Simulation summary

r2SCAN predicts that MnZnSnSe4 (Imma) has a lattice constant a of 7.665 Å, a lattice constant b of 7.826 Å and a lattice constant c of 11.09 Å.
r2SCAN gives MgHf2In3 (P4/mmm) a lattice constant a of 3.126 Å and a lattice constant c of 13.26 Å.
PBEsol gives MgZn3STe3 (Pm) a lattice constant a of 7.279 Å, a lattice constant b of 4.212 Å, a lattice constant c of 7.374 Å, a density of 4.935 g/cm³, a mean distance to the nearest neighbour of 2.502 Å and a β of the conventional cell of 109.0 °.
r2SCAN gives P_Se (next to 4 Hg) in BeHg4Se5 (I-4) (20% P) a lattice constant a of 9.283 Å, a lattice constant c of 5.954 Å, a mean distance from the doped site to its 4 nearest neighbours of 2.459 Å and a change in volume per atom of -2.909 %.